Task: estimate the DFT (PBEsol) result for diffusion of As along the Σ9 (221)[11̄0] symmetric tilt grain boundary of fcc Cu (remark: the same calculation in r2SCAN missed its lab check).
Answer: energy of substitutional As above the most favourable As configuration there 0.00 eV, energy of the As–vacancy pair on the Cu lattice sites above the As ground-state configuration there 0.51 eV and energy penalty for As as an interstitial or interstitialcy relative to its most stable state there 0.96 eV